crystal & symmetry & case & method & γ_surf [J m⁻²] \\
\hline
Al5PdCo4 (110) surface & P4/mmm & 7.9 Å thick layer & PBEsol & 2.29 \\